Task: estimate the r2SCAN+rVV10 result for the band of the bend of SiH bonded to three Si (4 modes per cell) at the reacting site after the step SiH3CH3(g) → SiH2CH3* + H* (at two bonded surface atoms (bare Si and bare Si)) on H-terminated Si(110) (apart from the reaction site) (cell area 1.3 nm²) (remark: the product may have lower forms).
Answer: harmonic wavenumber of the band's lowest mode 613 cm-1 and harmonic wavenumber of the band's highest mode 653 cm-1

Q: What does r2SCAN+rVV10 give for the band of the rock of CH3 bonded to N (mixed with the antisymmetric N-C stretch of CH3 bonded to N; the 2nd highest in wavenumber of 3 such; 10 modes per cell) at the reacting site after the step N-H* + Hf(NMe2)4 → N-Hf(NMe2)3* + HNMe2 on β-Si₃N₄(0001) surface terminated with 6.0 NH₂ and 6.0 NH per nm² (cell area 1.5 nm²) (remark: such values missed their lab check in r2SCAN+rVV10; the product may have lower forms)?
A: The harmonic wavenumber of the band's lowest mode is 1068 cm-1, the harmonic wavenumber of the band's highest mode is 1156 cm-1, the harmonic wavenumber (as seen by a field normal to the surface) is 1131 cm-1 and the harmonic wavenumber (as seen by a field parallel to the surface) is 1119 cm-1.

Q: What does r2SCAN+rVV10 give for the band of the symmetric C-H stretch of CH3 bonded to N (the lower in wavenumber of 2 such; 2 modes per cell) at the reacting site after the step Hf(NEtMe)4 → Hf(NEtMe)3* + NEtMe* on bare α-quartz SiO2(0001), closed by siloxane bridges (1.4 nm² cell) (remark: such values missed their lab check in r2SCAN+rVV10; the product may have lower forms)?
A: The harmonic wavenumber of the band's lowest mode is 2928 cm-1 and the harmonic wavenumber of the band's highest mode is 2947 cm-1.

Task: estimate the r2SCAN+rVV10 result for the band of the bend of GeH bonded to three Ge (2 modes per cell) at the reacting site before the step SiH3CH3(g) → SiH2CH3* + H* (at two bonded surface atoms (bare Ge and bare Ge)) on H-terminated Ge(110) (apart from the reaction site) (cell area 1.4 nm²).
Answer: harmonic wavenumber of the band's lowest mode 566 cm-1 and harmonic wavenumber of the band's highest mode 580 cm-1

Q: What does r2SCAN+rVV10 give for the band of the antisymmetric Mo-F stretch of F bonded to Mo (mixed with the bend of OH bonded to two Al; 2 modes per cell) at the reacting site before the step O-H* + O-MoF5* → (O)2MoF4* + HF (earlier: MoF6 binds at O-H and loses F as HF) on hydroxylated (0001) surface of α-Al₂O₃ at a bridging OH coverage of 15.3 nm⁻² (cell area 1.4 nm²) (remark: such values missed their lab check in r2SCAN+rVV10; less sure, as it couples to atoms that were held)?
A: The harmonic wavenumber of the band's lowest mode is 611 cm-1 and the harmonic wavenumber of the band's highest mode is 619 cm-1.